DFT-r2SCAN run on self-trapped holes (a peroxide at charge +2) in amorphous In-Ga-Zn oxide (In:Ga:Zn = 2:1:3), n-type limit (E_F at the CBM), versus the ideal film (remark: a learned potential made the glass; not checked against measurements, and a related check on crystals missed) finished: σ of E_f over sites at E_F = VBM, q = +2 = 0.29 eV